Calculated properties

1. gas-phase dissociative electron attachment e⁻ + Sn(OMe)4 → Sn(OMe)3⁻ + OCH3: CCSD(T)//ωB97X-D3(BJ) (remark: not checked against measurements) reaction threshold energy from thermochemistry at 0 K 0.12 eV
2. the gas-phase ion-pair formation e⁻ + MnCp(CO)2(N2) → MnCp(CO)2⁻ + N2⁺ + e⁻: r2SCAN-D4//ωB97X-D3(BJ) (remark: not checked against measurements; the double hybrid and the other functionals disagree) reaction threshold energy from thermochemistry at 0 K 15.22 eV
3. the gas-phase dissociative ionization e⁻ + SbMe2(OiPr) → SbMe2 + OiPr⁺ (rearranged) + 2 e⁻: PBE0-D3(BJ)//ωB97X-D3(BJ) (remark: not checked against measurements) reaction threshold energy from thermochemistry at 0 K 8.52 eV
4. gas-phase ion-pair formation e⁻ + Pt(CO)3(CNMe) → Pt(CO)2(CNMe)⁻ + CO⁺ + e⁻, CNMe: methyl isocyanide: B2GP-PLYP-D3(BJ)//ωB97X-D3(BJ) (remark: not checked against measurements) reaction threshold energy from thermochemistry at 0 K 13.94 eV